Computed values

crystal	space group	theory	principal component of the electric field gradient at the tin site [×10²¹ V/m²]	electric field gradient asymmetry η at the tin nucleus
La3Pt4Sn4	Immm, No. 71	DFT (r2SCAN)	9.50	0.30